Simulation summary

HfTaVO6 (P42nm) was studied in r2SCAN+U, where its rms displacement at 298 K (Hf, c) equals 0.056 Å, its rms displacement at 298 K (Hf, perpendicular to c) equals 0.067 Å, its rms displacement at 298 K (Ta, c) equals 0.055 Å, its rms displacement at 298 K (Ta, perpendicular to c) equals 0.062 Å, its rms displacement at 298 K (V, c) equals 0.054 Å and its rms displacement at 298 K (V, perpendicular to c) equals 0.063 Å.
Within DFT (r2SCAN), rhombohedral GaAlF6 (R-3, #148) is found to have a highest polar longitudinal frequency of 750 cm-1.
rhombohedral Sc2Te3 (R-3, #148) was studied in r2SCAN+SOC (remark: The undoped crystal's own electrons and holes change the coefficient by 10 μV/K or more up to 10¹⁸ per cm³ at 300 K, up to 10¹⁹ at 600 K and up to 10²⁰ at 900 K, and the second set's often at heavier doping and lower temperature too. Those values hang on the gap, and on giving electrons and holes the same relaxation time. r2SCAN usually makes a gap too narrow. HSE06 gives these bands a gap of 0.56 eV), where its undoped carriers of each sign (300 K) equals 5e+17 per cm³, its undoped carriers of each sign (600 K) equals 1e+19 per cm³ and its undoped carriers of each sign (900 K) equals 3.6e+19 per cm³.
Within r2SCAN+SOC, n-type conduction in hessite (Ag2Te) (remark: The undoped crystal's own electrons and holes change the coefficient by 10 μV/K or more up to 10¹⁹ per cm³ at 300 K, up to 10¹⁹ at 600 K and up to 10²⁰ at 900 K, and the second set's often at heavier doping and lower temperature too. Those values, of which some even have their sign reversed, hang on the overlap, and on giving electrons and holes the same relaxation time. r2SCAN can close a real gap. HSE06 gives these bands a gap of 0.03 eV) is found to have a highest power factor over relaxation time (300 K) of 0.99 ×10¹⁰ W/(m K² s), a highest power factor over relaxation time (600 K) of 3.3 ×10¹⁰ W/(m K² s) and a highest power factor over relaxation time (900 K) of 9.2 ×10¹⁰ W/(m K² s).
Ti3N (P6322) was studied in DFT (r2SCAN), where its phonon energy below which half of the resistivity at 77 K lies equals 17 meV.
Within DFT (r2SCAN), X2-Y2SiO5 is found to have a vibrational free energy (50 K) of 76 meV/atom, a vibrational free energy (100 K) of 75 meV/atom, a vibrational free energy (200 K) of 67 meV/atom, a vibrational free energy (298 K) of 51 meV/atom, a vibrational free energy (600 K) of -29 meV/atom and a vibrational free energy (1000 K) of -190 meV/atom.
Within r2SCAN and HSE06, AuF4 (Fdd2) (remark: signs depend on the cell's orientation) is found to have a piezoelectric strain coefficient (d15) of 4.2 pC/N, a piezoelectric strain coefficient (d24) of 3.9 pC/N, a piezoelectric strain coefficient (d31) of -0.8 pC/N, a piezoelectric strain coefficient (d32) of -0.6 pC/N and a piezoelectric strain coefficient (d33) of -4.3 pC/N.
tetragonal Zn2SnSiP4 (I-4, #82) was studied in DFT (r2SCAN), where its strongest infrared line equals 459 cm-1, its strongest infrared line's intensity equals 923 km/mol, its total infrared intensity equals 2559 km/mol and its highest polar longitudinal frequency equals 475 cm-1.
Within HSE06+SOC, monoclinic CuGaTeS (Cc, #9) is found to have a undoped carriers of each sign (900 K) of 1.5e+15 per cm³.
Hf3ZrO8 (I-42m) was studied in DFT (r2SCAN), where its electronic permittivity equals 4.81, its ionic permittivity equals 87.1, its refractive index equals 2.19, its birefringence equals 0.115, its reflectance below the gap equals 0.140 and its electronic polarisability equals 17.9 Å³ per formula unit.
monoclinic Ge2TeS2 (Cc, #9) was studied in DFT (r2SCAN), where its powder d equals 78.3 pm/V, its largest d with pump and harmonic polarised alike equals 141 pm/V and its Miller ratio equals 0.499 pm/V.
Within HSE06+SOC, holes in monoclinic Cu2MgSiTe3S (Cm, #8) is found to have a highest power factor over relaxation time (with a coefficient of at least 100 microvolt per K, 300 K) of 6.3 ×10¹⁰ W/(m K² s).